crystal  theory  result
Ba0.5Sr0.5Hf0.5Ti0.5O3/AgNbO3 interface (substrate: Ba0.5Sr0.5Hf0.5Ti0.5O3(001))  a dielectric-dependent hybrid + SOC  VBM of Ba0.5Sr0.5Hf0.5Ti0.5O3 relative to AgNbO3 -0.901 eV; theoretical band gap of Ba0.5Sr0.5Hf0.5Ti0.5O3 4.346 eV; theoretical band gap of AgNbO3 2.205 eV
In0.9375Ga0.0625P0.5625Sb0.4375/In0.5Ga0.5P0.3125Sb0.6875 interface (substrate: GaSb(001))  HSE06 + SOC  CBM of In0.5Ga0.5P0.3125Sb0.6875 relative to In0.9375Ga0.0625P0.5625Sb0.4375 0.113 eV; VBM of In0.9375Ga0.0625P0.5625Sb0.4375 relative to In0.5Ga0.5P0.3125Sb0.6875 -0.231 eV; theoretical band gap of In0.9375Ga0.0625P0.5625Sb0.4375 0.542 eV; theoretical band gap of In0.5Ga0.5P0.3125Sb0.6875 0.424 eV
silver containing dissolved palladium  DFT-r2SCAN  composition dependence of the stacking fault energy ∂γ_SFE/∂c 1.081 mJ/m² per at.%; stacking fault energy (SFE) of the pure host 18.212 mJ/m²; volume increase per atom of solute in solid solution -3.044 Å^3
P-62m TaN(10-11) on Pbca HfO2(010)  r2SCAN+rVV10  shortest interfacial contact distance 2.00 Å; interfacial dipole 0.52 eV